{"compound": "TiI4 adsorbed on hydroxylated monoclinic HfO2(-111), with 2.3 terminal OH and 2.3 bridging OH per nm²", "system": "coverage 0.76 per nm², intact", "method": "r²SCAN+rVV10", "remark": "a bond of the surface opens", "surface deformation energy [eV]": 2.82, "ΔE_def of the adsorbate [eV]": 2.39, "adsorbate-slab interaction energy, excluding deformation energies [eV]": -7.75, "E_c^nl contribution to E_ads [eV]": -0.83, "change in zero-point vibrational energy on adsorption [eV]": 0.02, "highest adsorbate harmonic frequency [cm^-1]": 793}
{"compound": "Al(NMe2)3 adsorbed on β-Si3N4(0001) with 6.0 NH2 and 6.0 NH per nm²", "system": "non-dissociative adsorption, θ = 0.67 nm⁻²", "method": "r²SCAN+rVV10", "surface deformation energy [eV]": 0.43, "ΔE_def of the adsorbate [eV]": 1.20, "adsorbate-slab interaction energy, excluding deformation energies [eV]": -3.02, "E_c^nl contribution to E_ads [eV]": -0.58}
{"compound": "atomic F adsorbed on Si(111), with one F on each top Si atom", "system": "0.87 adsorbates per nm²", "method": "r²SCAN+rVV10", "remark": "an idealized termination; a bond of the surface opens", "surface deformation energy [eV]": 2.43, "adsorbate-slab interaction energy, excluding deformation energies [eV]": -5.98, "E_c^nl contribution to E_ads [eV]": -0.08, "change in zero-point vibrational energy on adsorption [eV]": 0.07, "highest adsorbate harmonic frequency [cm^-1]": 835}
{"compound": "BuPO3H2 adsorbed on amorphous SiO2 with 4.1 Si-CH3 per nm²", "system": "non-dissociative adsorption, θ = 0.69 nm⁻²", "method": "r²SCAN+rVV10", "remark": "one small patch, and a learned potential made the glass", "surface deformation energy [eV]": 0.13, "ΔE_def of the adsorbate [eV]": 0.04, "adsorbate-slab interaction energy, excluding deformation energies [eV]": -1.13, "E_c^nl contribution to E_ads [eV]": -0.47}
{"compound": "HF/amorphous Al2O3 adsorption system with a bare substrate", "system": "non-dissociative adsorption, θ = 0.90 nm⁻²", "method": "r²SCAN+rVV10", "remark": "one small patch, and a learned potential made the glass; at best metastable, as a reacted form is lower in r2SCAN+rVV10", "surface deformation energy [eV]": 0.44, "ΔE_def of the adsorbate [eV]": 0.20, "adsorbate-slab interaction energy, excluding deformation energies [eV]": -1.64, "E_c^nl contribution to E_ads [eV]": -0.12, "change in zero-point vibrational energy on adsorption [eV]": 0.07, "highest adsorbate harmonic frequency [cm^-1]": 2388}
{"compound": "RuO4 adsorbed on Ir(111), with a quarter layer of O in fcc hollows (2×2)", "system": "coverage 0.98 per nm², intact", "method": "r²SCAN+rVV10", "remark": "a bond of the surface opens", "surface deformation energy [eV]": 0.46, "ΔE_def of the adsorbate [eV]": 1.54, "adsorbate-slab interaction energy, excluding deformation energies [eV]": -4.50, "E_c^nl contribution to E_ads [eV]": -0.56, "change in zero-point vibrational energy on adsorption [eV]": -0.01, "highest adsorbate harmonic frequency [cm^-1]": 958}
{"compound": "In(NMe2)3 adsorbed on hydroxylated wurtzite ZnO(10-10), with 3.0 terminal OH, 3.0 bridging OH and 3.0 H2O per nm²", "system": "coverage 0.75 per nm², intact", "method": "r²SCAN+rVV10", "remark": "at best metastable, as a reacted form is lower in r2SCAN+rVV10; a bond of the surface opens", "surface deformation energy [eV]": 0.85, "ΔE_def of the adsorbate [eV]": 0.45, "adsorbate-slab interaction energy, excluding deformation energies [eV]": -3.12, "E_c^nl contribution to E_ads [eV]": -0.66}
{"compound": "Sn(NMe2)4 adsorbed on bare anatase TiO2(101)", "system": "coverage 0.52 per nm², intact", "method": "r²SCAN+rVV10", "surface deformation energy [eV]": 0.63, "ΔE_def of the adsorbate [eV]": 0.83, "adsorbate-slab interaction energy, excluding deformation energies [eV]": -3.96, "E_c^nl contribution to E_ads [eV]": -0.93}